Simulation summary

Task: estimate the DFT (r2SCAN) result for an In atom (bonded to 5 O; 2.65 Å from the defect) at interstitial H (charge +1; as a hydroxyl; nearest metals Ga at 2.5 Å, Ga at 2.6 Å, In at 2.6 Å, Ga at 2.9 Å and Zn at 3.1 Å) in amorphous InGaZnO$_{4}$ (remark: not checked against measurements; a learned potential made the glass; without the cell's charged background, about 0.2 eV higher per unit of positive charge; with the core hole its sign may differ).
Answer: initial-state In 1s binding-energy shift (relative to its element's mean in the defect-free film) 0.21 eV and initial-state In 1s binding-energy shift (relative to the same atom without the defect) 0.55 eV